Computed values

r2SCAN run on tetragonal LaCrOSe [P4/nmm] finished: density = 6.23 g cm⁻³, energy relative to competing phases = 68 meV atom⁻¹, E_coh per atom = 5.45 eV per atom
r2SCAN run on orthorhombic Ca2Cu2Ga [Immm] finished: density = 4.49 g cm⁻³, energy relative to competing phases = -12 meV atom⁻¹, E_coh per atom = 3.26 eV per atom, DOS(EF) = 0.42 per eV per atom
r²SCAN+U run on rhombohedral Ca4CoO5 [R-3m] finished: mean atomic volume = 12.8 Å³ per atom
r2SCAN run on tetragonal V5B2As [I4/mcm] finished: mean atomic volume = 11.2 Å³ per atom